Relaxed structures from a DFT study of Si substituting for Hf at the (011) twin boundary in monoclinic HfO2

They can include metastable forms and reference structures, such as a clean host or a free molecule. Learned potentials proposed many of the starting structures, and made any amorphous part.

A slab (107 Hf, 216 O and 1 Si atoms), relaxed in r2SCAN:
324
Lattice="9.3556 -7.3571 0 5.9847 7.3571 0 0 0 45.45" pbc="T T F"
O 3.797 2.992 5.685
O 9.513 4.089 6.439
O 8.854 -3.112 6.66
O 3.055 0.224 6.889
O 8.325 0.484 6.859
Hf 3.866 2.046 7.172
Hf 8.715 2.447 7.284
Hf 7.893 -4.654 7.394
Hf 3.009 -1.649 7.447
Hf 8.217 -1.403 7.505
O 12.963 0.571 7.622
O 5.815 1.686 7.625
O 6.647 -2.715 7.73
O 9.521 -5.613 7.763
O 12.149 -2.212 7.787
O 10.508 1.918 7.823
O 7.386 4.539 7.758
Si 13.026 -0.946 8.209
O 4.241 -1.753 9.028
O 9.485 -1.631 9.022
O 5.058 5.929 8.971
O 2.805 2.662 9.072
O 8.093 2.513 9.241
O 7.168 -4.622 9.303
O 1.89 -0.701 9.367
O 7.128 -0.7 9.352
Hf 1.206 1.292 9.356
Hf 6.392 1.268 9.406
Hf 11.488 1.371 9.392
Hf 5.965 -2.672 9.635
Hf 11.148 -2.731 9.554
Hf 6.71 4.744 9.592
O 12.142 -0.638 9.653
O 5.606 3.13 10.101
O 9.882 -4.226 10.153
O 4.644 0.744 10.295
O 10.802 3.133 10.278
O 8.968 -6.582 10.512
O 9.872 0.742 10.465
Hf 3.45 -0.828 10.831
Hf 8.66 -0.82 10.882
Hf 13.73 -0.734 11.045
O 8.324 4.58 11.042
O 12.66 -2.786 11.066
O 7.527 -2.726 11.124
Hf 3.919 2.555 11.167
Hf 9.038 2.571 11.207
Hf 8.203 -4.738 11.266
O 2.375 1.098 11.316
O 10.308 -1.9 11.435
O 5.179 -1.764 11.446
O 7.507 1.074 11.359
O 12.65 1.157 11.424
O 6.008 5.531 11.469
O 5.147 2.118 12.725
O 9.427 -5.186 12.801
O 10.254 2.134 12.798
O 2.828 -0.868 12.887
O 7.972 -0.853 12.931
Hf 6.381 -2.273 13.015
Hf 11.469 -2.32 13.024
O 13.043 -0.867 12.973
Hf 7.247 5.057 13.014
O 7.064 -4.284 13.149
O 2.805 3.03 13.103
O 7.916 3.045 13.104
Hf 1.708 1.061 13.34
Hf 6.82 1.065 13.346
Hf 11.904 1.085 13.381
O 5.61 -0.478 13.827
O 10.699 -0.487 13.796
O 6.454 6.878 13.792
O 4.732 -2.845 14.134
O 5.604 4.505 14.14
O 9.858 -2.85 14.176
Hf 8.621 -4.396 14.607
Hf 4.373 2.951 14.568
Hf 9.483 2.966 14.584
O 3.271 0.986 14.787
O 8.379 1.006 14.81
O 13.493 1 14.817
Hf 3.942 -1.025 14.9
Hf 9.048 -1.013 14.911
Hf 14.167 -1.025 14.922
O 7.484 -2.466 15.009
O 12.598 -2.487 15.003
O 8.343 4.884 14.985
O 10.249 -5.537 15.176
O 11.108 1.847 15.194
O 6.006 1.852 15.156
O 5.163 -1.334 16.496
O 10.288 -1.315 16.5
O 6.046 6.031 16.499
O 7.983 -4.439 16.608
O 3.741 2.903 16.581
O 8.849 2.928 16.595
Hf 2.181 1.468 16.696
Hf 7.29 1.48 16.696
Hf 12.41 1.474 16.711
O 2.806 -0.581 16.796
O 7.918 -0.573 16.806
O 13.034 -0.582 16.807
Hf 6.813 -2.471 17.014
Hf 11.922 -2.478 17.009
Hf 7.687 4.88 17.011
O 5.604 -4.041 17.393
O 10.713 -4.045 17.38
O 6.467 3.317 17.379
O 10.08 -6.427 18.136
O 5.83 0.931 18.119
O 10.954 0.933 18.145
Hf 4.331 -0.652 18.36
Hf 14.56 -0.654 18.366
Hf 9.446 -0.649 18.362
O 8.361 -2.626 18.47
O 3.349 1.249 18.523
O 13.579 1.249 18.527
O 8.462 1.256 18.52
O 4.114 4.722 18.462
O 9.231 4.729 18.469
Hf 9.136 -4.597 18.607
Hf 4.891 2.759 18.601
Hf 10.005 2.764 18.606
O 5.965 -1.709 18.882
O 11.077 -1.716 18.881
O 6.838 5.64 18.879
O 5.405 -4.227 20.14
O 10.522 -4.226 20.134
O 6.28 3.13 20.128
O 7.903 -4.448 20.348
O 3.2 -0.734 20.259
O 8.314 -0.731 20.259
O 13.428 -0.737 20.257
Hf 2.194 1.264 20.288
Hf 7.309 1.266 20.289
Hf 12.418 1.265 20.289
O 3.663 2.907 20.347
O 8.776 2.909 20.35
Hf 7.106 -2.525 20.356
Hf 12.215 -2.53 20.355
Hf 7.975 4.829 20.357
O 9.67 -6.527 20.897
O 5.43 0.829 20.894
O 10.541 0.827 20.902
O 5.979 -1.748 21.795
O 11.092 -1.749 21.794
O 6.849 5.609 21.794
Hf 9.049 -4.794 22.148
O 8.357 -2.685 22.133
O 3.062 1.155 22.108
O 8.175 1.157 22.109
O 13.287 1.155 22.108
Hf 4.808 2.564 22.147
Hf 9.922 2.565 22.149
O 4.114 4.67 22.133
O 9.228 4.672 22.134
Hf 4.356 -0.659 22.337
Hf 9.471 -0.658 22.338
Hf 14.582 -0.66 22.338
O 5.665 -4.212 23
O 10.778 -4.213 22.998
O 6.536 3.145 22.996
O 9.587 -6.52 23.363
O 5.346 0.837 23.361
O 10.458 0.838 23.366
Hf 6.812 -2.577 23.648
Hf 11.925 -2.578 23.647
Hf 7.683 4.78 23.648
O 2.737 -0.652 23.884
O 7.851 -0.651 23.884
O 12.964 -0.652 23.884
O 7.948 -4.437 24.047
Hf 2.097 1.381 24.032
Hf 7.211 1.382 24.032
Hf 12.324 1.382 24.033
O 3.705 2.919 24.047
O 8.819 2.921 24.048
O 5.038 -1.684 24.155
O 10.152 -1.685 24.155
O 5.909 5.672 24.155
O 10.373 -5.225 25.593
O 6.131 2.133 25.593
O 11.245 2.133 25.594
O 7.443 -2.519 25.679
O 12.557 -2.52 25.679
Hf 3.93 -1.03 25.747
Hf 9.044 -1.03 25.746
Hf 14.157 -1.031 25.747
O 8.314 4.838 25.679
O 3.266 1.007 25.838
O 8.38 1.008 25.839
O 13.493 1.007 25.838
Hf 8.588 -4.385 26.104
Hf 4.346 2.972 26.103
Hf 9.46 2.972 26.104
O 4.624 -2.795 26.704
O 9.738 -2.795 26.703
O 5.666 -0.439 26.671
O 10.779 -0.439 26.671
O 5.496 4.562 26.703
O 6.537 6.918 26.671
Hf 1.697 1.129 27.341
Hf 6.81 1.129 27.341
Hf 11.924 1.129 27.341
O 7.022 -4.283 27.6
Hf 6.381 -2.24 27.622
Hf 11.494 -2.24 27.622
O 2.779 3.074 27.6
O 7.893 3.075 27.6
Hf 7.252 5.117 27.622
O 2.833 -0.761 27.733
O 7.946 -0.761 27.732
O 13.06 -0.762 27.732
O 9.304 -5.314 27.9
O 5.062 2.043 27.9
O 10.176 2.043 27.9
O 5.219 -1.645 29.195
O 10.333 -1.645 29.195
O 6.091 5.712 29.195
O 2.338 1.166 29.37
O 7.452 1.166 29.37
O 12.565 1.166 29.371
Hf 8.155 -4.702 29.477
O 7.517 -2.661 29.518
O 12.63 -2.661 29.518
Hf 3.913 2.655 29.477
Hf 9.026 2.655 29.477
O 8.388 4.696 29.518
Hf 3.48 -0.724 29.774
Hf 8.593 -0.724 29.774
Hf 13.707 -0.724 29.774
O 8.885 -6.505 30.369
O 9.894 -4.136 30.402
O 4.643 0.852 30.369
O 9.756 0.852 30.369
O 5.652 3.221 30.402
O 10.766 3.221 30.402
Hf 5.942 -2.561 30.996
Hf 11.055 -2.561 30.996
Hf 6.813 4.796 30.996
O 1.902 -0.626 31.262
O 7.016 -0.626 31.261
O 12.129 -0.626 31.262
Hf 1.269 1.416 31.297
Hf 6.383 1.416 31.297
Hf 11.496 1.416 31.297
O 7.08 -4.452 31.417
O 2.838 2.905 31.417
O 7.952 2.906 31.417
O 4.208 -1.628 31.568
O 9.322 -1.628 31.568
O 5.08 5.729 31.568
O 9.444 -5.371 32.874
O 5.202 1.986 32.874
O 10.316 1.986 32.874
O 6.584 -2.534 33.039
O 11.698 -2.534 33.039
O 7.456 4.823 33.039
Hf 3.036 -1.052 33.157
Hf 8.149 -1.052 33.157
Hf 13.263 -1.052 33.157
O 2.401 0.996 33.179
O 7.515 0.996 33.179
O 12.628 0.996 33.179
Hf 7.726 -4.421 33.465
Hf 3.484 2.936 33.465
Hf 8.597 2.936 33.466
O 3.784 -2.854 34.032
O 8.898 -2.854 34.032
O 4.656 4.503 34.032
O 4.774 -0.488 34.076
O 9.887 -0.488 34.076
O 5.645 6.869 34.076
Hf 10.179 -6.283 34.631
Hf 5.936 1.074 34.631
Hf 11.05 1.074 34.631
O 6.14 -4.322 34.936
O 11.253 -4.322 34.936
O 7.011 3.035 34.936
Hf 5.54 -2.27 34.964
Hf 10.653 -2.27 34.964
Hf 6.411 5.087 34.964
O 1.967 -0.782 35.1
O 7.08 -0.782 35.1
O 12.193 -0.782 35.1
O 8.441 -5.344 35.269
O 4.198 2.013 35.269
O 9.312 2.013 35.27
O 4.342 -1.755 36.545
O 9.455 -1.755 36.545
O 5.213 5.602 36.545
O 1.428 1.131 36.68
O 6.542 1.131 36.68
O 11.655 1.131 36.68
Hf 7.246 -4.712 36.841
O 6.671 -2.696 36.849
O 11.784 -2.696 36.849
Hf 3.004 2.646 36.841
Hf 8.117 2.646 36.841
O 7.542 4.661 36.849
Hf 2.646 -0.861 37.334
Hf 7.759 -0.861 37.334
Hf 12.872 -0.861 37.334
O 8.934 -4.183 37.765
O 3.684 0.86 37.834
O 8.797 0.86 37.834
O 13.911 0.86 37.834
O 4.692 3.175 37.765
O 9.805 3.175 37.765
Hf 5.062 -2.578 38.299
Hf 10.175 -2.578 38.299
Hf 5.933 4.779 38.299
Hf 9.815 -5.998 38.363
Hf 5.573 1.359 38.363
Hf 10.687 1.359 38.364
O 0.955 -0.634 38.611
O 6.069 -0.634 38.611
O 11.182 -0.634 38.611
O 6.034 -4.488 38.765
O 11.147 -4.488 38.765
O 6.905 2.869 38.765
O 3.439 -1.734 38.944
O 8.553 -1.734 38.944
O 13.666 -1.734 38.944

A slab (108 Hf and 216 O atoms), relaxed in r2SCAN:
324
Lattice="9.3556 -7.3571 0 5.9847 7.3571 0 0 0 45.45" pbc="T T F"
O 8.55 -3.265 6.561
O 4.31 4.092 6.56
O 9.422 4.092 6.562
O 3.155 0.447 6.893
O 8.267 0.447 6.893
O 13.383 0.446 6.892
Hf 8.091 -5.051 7.313
Hf 3.848 2.307 7.313
Hf 8.963 2.305 7.313
Hf 3.01 -1.515 7.455
Hf 8.122 -1.515 7.455
Hf 13.237 -1.515 7.455
O 9.863 -5.642 7.709
O 6.382 -2.365 7.704
O 11.498 -2.367 7.705
O 5.62 1.715 7.709
O 10.735 1.713 7.708
O 7.254 4.995 7.704
O 7.208 -4.715 9.129
O 4.152 -1.736 9.087
O 9.267 -1.736 9.086
O 2.966 2.643 9.13
O 8.08 2.643 9.129
O 5.024 5.62 9.087
O 1.94 -0.641 9.453
O 7.054 -0.641 9.452
O 12.167 -0.641 9.452
Hf 1.286 1.297 9.455
Hf 6.399 1.297 9.454
Hf 11.513 1.296 9.454
Hf 5.923 -2.624 9.597
Hf 11.037 -2.624 9.597
Hf 6.795 4.733 9.597
O 9.926 -4.234 10.204
O 5.685 3.123 10.204
O 10.797 3.123 10.203
O 8.931 -6.599 10.381
O 4.689 0.758 10.381
O 9.802 0.758 10.38
Hf 3.475 -0.802 10.896
Hf 8.589 -0.802 10.895
Hf 13.702 -0.802 10.896
O 7.504 -2.77 11.101
O 12.618 -2.77 11.102
O 8.375 4.587 11.102
Hf 8.196 -4.758 11.215
Hf 3.954 2.599 11.216
Hf 9.067 2.599 11.215
O 2.405 1.14 11.361
O 7.518 1.139 11.36
O 12.631 1.139 11.36
O 5.181 -1.787 11.455
O 10.295 -1.787 11.455
O 6.053 5.57 11.455
O 9.395 -5.229 12.771
O 5.154 2.128 12.771
O 10.267 2.128 12.77
O 2.829 -0.846 12.922
O 7.942 -0.846 12.922
O 13.056 -0.846 12.922
Hf 6.374 -2.293 13.017
Hf 11.487 -2.293 13.017
Hf 7.245 5.064 13.017
O 7.053 -4.31 13.129
O 2.811 3.047 13.129
O 7.925 3.047 13.129
Hf 1.705 1.073 13.363
Hf 6.819 1.072 13.363
Hf 11.932 1.072 13.363
O 5.603 -0.479 13.826
O 10.716 -0.479 13.826
O 6.474 6.878 13.826
O 4.728 -2.848 14.134
O 9.842 -2.848 14.134
O 5.6 4.509 14.134
Hf 8.615 -4.396 14.588
Hf 4.372 2.961 14.589
Hf 9.486 2.961 14.588
O 3.272 0.997 14.811
O 8.386 0.997 14.811
O 13.499 0.997 14.811
Hf 3.94 -1.021 14.908
Hf 9.054 -1.021 14.908
Hf 14.167 -1.021 14.908
O 7.479 -2.474 14.999
O 12.593 -2.474 14.999
O 8.351 4.883 14.999
O 10.252 -5.509 15.172
O 6.009 1.848 15.172
O 11.123 1.848 15.172
O 5.164 -1.335 16.5
O 10.277 -1.335 16.5
O 6.035 6.023 16.5
O 7.982 -4.439 16.595
O 3.74 2.918 16.596
O 8.854 2.918 16.595
Hf 2.181 1.474 16.703
Hf 7.294 1.474 16.703
Hf 12.407 1.474 16.703
O 2.802 -0.579 16.805
O 7.916 -0.579 16.805
O 13.029 -0.579 16.805
Hf 6.813 -2.475 17.011
Hf 11.926 -2.475 17.011
Hf 7.684 4.882 17.011
O 5.601 -4.043 17.387
O 10.714 -4.043 17.387
O 6.472 3.315 17.387
O 10.074 -6.427 18.129
O 5.831 0.931 18.129
O 10.945 0.931 18.129
Hf 4.33 -0.654 18.363
Hf 9.444 -0.654 18.363
Hf 14.557 -0.654 18.363
O 8.357 -2.631 18.47
O 3.348 1.251 18.525
O 8.461 1.251 18.525
O 13.574 1.251 18.525
O 4.115 4.726 18.47
O 9.229 4.726 18.47
Hf 9.134 -4.597 18.606
Hf 4.892 2.76 18.606
Hf 10.006 2.76 18.606
O 5.965 -1.712 18.882
O 11.078 -1.712 18.882
O 6.836 5.645 18.882
O 5.409 -4.227 20.134
O 10.522 -4.227 20.135
O 6.28 3.13 20.134
O 3.2 -0.735 20.261
O 8.313 -0.735 20.261
O 13.427 -0.735 20.261
Hf 2.195 1.264 20.291
Hf 7.308 1.264 20.291
Hf 12.422 1.264 20.291
O 7.905 -4.45 20.351
Hf 7.102 -2.53 20.357
Hf 12.215 -2.53 20.357
O 3.663 2.907 20.351
O 8.776 2.907 20.351
Hf 7.973 4.827 20.357
O 9.671 -6.528 20.899
O 5.429 0.829 20.899
O 10.542 0.829 20.899
O 5.977 -1.75 21.796
O 11.091 -1.75 21.796
O 6.849 5.607 21.796
O 8.355 -2.687 22.135
O 3.061 1.154 22.111
O 8.174 1.154 22.111
O 13.288 1.154 22.111
O 4.113 4.67 22.135
O 9.226 4.67 22.135
Hf 9.049 -4.794 22.151
Hf 4.807 2.563 22.151
Hf 9.92 2.563 22.151
Hf 4.355 -0.661 22.339
Hf 9.469 -0.661 22.339
Hf 14.582 -0.661 22.339
O 5.664 -4.215 23
O 10.777 -4.214 23
O 6.535 3.143 23
O 9.586 -6.522 23.365
O 5.344 0.835 23.365
O 10.458 0.835 23.365
Hf 6.811 -2.579 23.649
Hf 11.924 -2.579 23.649
Hf 7.682 4.778 23.649
O 2.736 -0.654 23.886
O 7.85 -0.654 23.886
O 12.963 -0.654 23.886
O 7.946 -4.439 24.049
Hf 2.096 1.38 24.035
Hf 7.209 1.38 24.035
Hf 12.322 1.38 24.035
O 3.704 2.918 24.049
O 8.818 2.918 24.049
O 5.037 -1.687 24.157
O 10.15 -1.687 24.157
O 5.908 5.67 24.157
O 10.371 -5.228 25.596
O 6.129 2.13 25.596
O 11.242 2.13 25.596
O 7.441 -2.522 25.681
O 12.555 -2.522 25.681
Hf 3.928 -1.033 25.749
Hf 9.042 -1.033 25.749
Hf 14.155 -1.033 25.749
O 8.313 4.835 25.681
O 3.265 1.005 25.841
O 8.378 1.005 25.841
O 13.492 1.005 25.841
Hf 8.586 -4.388 26.106
Hf 4.344 2.969 26.106
Hf 9.457 2.969 26.106
O 4.623 -2.798 26.705
O 9.736 -2.798 26.705
O 5.663 -0.442 26.674
O 10.777 -0.442 26.674
O 5.494 4.559 26.705
O 6.535 6.915 26.674
Hf 1.695 1.126 27.344
Hf 6.808 1.126 27.344
Hf 11.922 1.126 27.344
O 7.019 -4.286 27.602
Hf 6.379 -2.243 27.625
Hf 11.492 -2.243 27.625
O 2.777 3.071 27.602
O 7.891 3.071 27.602
Hf 7.25 5.114 27.625
O 2.831 -0.765 27.735
O 7.944 -0.765 27.735
O 13.057 -0.765 27.735
O 9.303 -5.316 27.902
O 5.061 2.041 27.902
O 10.174 2.041 27.902
O 5.217 -1.649 29.198
O 10.33 -1.649 29.198
O 6.088 5.708 29.198
O 2.336 1.162 29.373
O 7.449 1.162 29.373
O 12.563 1.162 29.373
Hf 8.152 -4.706 29.48
O 7.514 -2.665 29.52
O 12.628 -2.665 29.52
Hf 3.91 2.651 29.48
Hf 9.024 2.651 29.48
O 8.385 4.692 29.52
Hf 3.478 -0.728 29.777
Hf 8.591 -0.728 29.777
Hf 13.704 -0.728 29.777
O 8.883 -6.509 30.371
O 9.892 -4.141 30.405
O 4.641 0.848 30.371
O 9.754 0.848 30.371
O 5.649 3.217 30.405
O 10.763 3.217 30.405
Hf 5.939 -2.565 30.999
Hf 11.053 -2.565 30.999
Hf 6.81 4.792 30.999
O 1.9 -0.63 31.264
O 7.013 -0.63 31.264
O 12.127 -0.63 31.264
Hf 1.267 1.412 31.3
Hf 6.38 1.412 31.3
Hf 11.493 1.412 31.3
O 7.078 -4.456 31.42
O 2.836 2.901 31.42
O 7.949 2.901 31.42
O 4.206 -1.632 31.571
O 9.32 -1.632 31.571
O 5.077 5.725 31.571
O 9.441 -5.376 32.877
O 5.199 1.981 32.877
O 10.312 1.981 32.877
O 6.582 -2.539 33.042
O 11.695 -2.539 33.042
O 7.453 4.818 33.042
Hf 3.033 -1.056 33.16
Hf 8.147 -1.056 33.16
Hf 13.26 -1.056 33.16
O 2.399 0.991 33.182
O 7.512 0.991 33.182
O 12.626 0.991 33.182
Hf 7.723 -4.426 33.468
Hf 3.481 2.931 33.468
Hf 8.594 2.931 33.468
O 3.782 -2.859 34.034
O 8.895 -2.859 34.034
O 4.653 4.498 34.034
O 4.771 -0.493 34.08
O 9.884 -0.493 34.08
O 5.642 6.864 34.08
Hf 10.176 -6.288 34.634
Hf 5.934 1.069 34.634
Hf 11.047 1.069 34.634
O 6.137 -4.327 34.939
O 11.25 -4.327 34.939
O 7.008 3.03 34.939
Hf 5.537 -2.275 34.967
Hf 10.651 -2.275 34.967
Hf 6.408 5.082 34.967
O 1.964 -0.787 35.104
O 7.077 -0.787 35.104
O 12.191 -0.787 35.104
O 8.438 -5.349 35.272
O 4.196 2.008 35.273
O 9.309 2.008 35.272
O 4.338 -1.762 36.548
O 9.452 -1.762 36.548
O 5.21 5.595 36.548
O 1.425 1.125 36.683
O 6.538 1.125 36.683
O 11.652 1.126 36.683
Hf 7.243 -4.717 36.844
Hf 3.001 2.64 36.844
Hf 8.114 2.64 36.844
O 6.668 -2.702 36.852
O 11.781 -2.702 36.852
O 7.539 4.655 36.852
Hf 2.642 -0.867 37.337
Hf 7.756 -0.867 37.337
Hf 12.869 -0.867 37.337
O 8.93 -4.189 37.769
O 3.681 0.854 37.837
O 8.794 0.853 37.837
O 13.908 0.854 37.837
O 4.688 3.168 37.769
O 9.801 3.168 37.769
Hf 5.058 -2.584 38.302
Hf 10.172 -2.584 38.302
Hf 5.93 4.774 38.302
Hf 9.812 -6.004 38.367
Hf 5.57 1.353 38.367
Hf 10.683 1.353 38.367
O 0.952 -0.64 38.614
O 6.066 -0.64 38.614
O 11.179 -0.64 38.614
O 6.031 -4.494 38.767
O 11.144 -4.494 38.768
O 6.902 2.863 38.767
O 3.436 -1.74 38.947
O 8.55 -1.74 38.947
O 13.663 -1.74 38.947
